Compound; Space group; Functional; Result
C12H8Br2CuN2O5; #2; HSE06 hybrid DFT; largest sphere-integrated Cu moment magnitude 0.76 μB
potassium copper nickel fluoride (K3CuNi2F9); #12; HSE06 hybrid DFT; "largest sphere-integrated Ni moment magnitude 1.74 μB; largest sphere-integrated Cu moment magnitude 0.82 μB"
cobalt orthovanadate; #36; HSE06 hybrid DFT; largest sphere-integrated Co moment magnitude 2.61 μB
CrF3·3H2O; #160; HSE06 hybrid DFT; largest sphere-integrated Cr moment magnitude 2.42 μB
Sn2MoF8; P-1; HSE06 hybrid DFT; largest sphere-integrated Mo moment magnitude 1.09 μB
cesium barium zinc fluoride (CsBaZnF6); #74; HSE06 hybrid DFT; "largest sphere-integrated Zn moment magnitude 0.31 μB; largest sphere-integrated F moment magnitude 0.17 μB"
MnZrBr6; P-31c; HSE06 hybrid DFT; largest sphere-integrated Mn moment magnitude 4.55 μB
RaCo2(PO4)2·H2O; C2; HSE06 hybrid DFT; largest sphere-integrated Co moment magnitude 2.61 μB